First-principles data

TiNbCo4 (F-43m) / DFT (r2SCAN) / energy of formation -0.1 eV/atom
Cs3SF (Pm-3m), lattice parameters set to Rb3SF values / evGW@r²SCAN / extinction coefficient at 589 nm 0.000
C2H6Zn (P2_1/c), external pressure of 2 GPa / rVV10 / volume 8 Å³/atom
15R-ZnS (R3m) / WC / mean electron mass 0.18 m_e; vs experiment: ZnS (hexagonal (C6v)): electron mass 0.28 m_e (single crystal)
Hg2Ge2PAs3 (C2), (001) in-plane biaxial strain of +0.5% / DFT (r2SCAN) / longest distance from As to its first shell of neighbours 2.671 Å / strain normal to the (001) plane -0.347 %
KRbCd2Ir2Cl12 (C2) / r²SCANh / calculated smallest direct gap 3.476 eV
CH3Cl (P21/c) / SOGGA11 / mean electron mass 2.02 m_e
MoZrTi2O8 (P422), external pressure of 3 GPa / DFT (PBEsol) / density of states within about 0.4 eV of the Fermi level 0.238 states/eV per atom / spin polarisation near the Fermi level 43.09 % / largest spin moment on one atom 1.505 μB